Computed values

Calculations on a film of Ag<sub>2</sub>SiO<sub>3</sub>(001) on Si(110) with r2SCAN+rVV10 with HSE06 band edges yield a valence offset (film less substrate) of -0.980 eV and a conduction offset (film less substrate) of -0.0764 eV.